crystal & symmetry & functional & result & observed \\
\hline
RbLiFe2I8 & P-3 & r²SCAN+U+rVV10 & highest spin moment in any atom-centred sphere 3.82 Bohr magnetons & - \\
post-perovskite Fe2O3 & Cmcm & HSE & theoretical energy gap 2.30 eV & Fe2O3 (α): band gap 2.2 eV (300 K, indirect) \\